First-principles data

compound; system; method; remark; ¹⁷O QCC (C_Q) [MHz]; asymmetry parameter η of the electric field gradient tensor
In-Ga-Zn oxide (amorphous, 3:2:1 metal atomic ratio); "O atom (bonded to 2 Ga; to 1 In and 2 Ga without the defect; 3.69 Å from the defect) at interstitial H (charge -1; as a hydroxyl; nearest metals Ga at 2.3 Å, In at 2.5 Å, Ga at 2.5 Å, In at 2.6 Å and In at 2.9 Å)"; r2SCAN; "such values missed their lab check; a learned potential made the glass; metals trap two of the electrons, and in HSE06 such forms are almost never as stable as charge +1; includes a lasting rearrangement of the glass"; -4.75; 0.56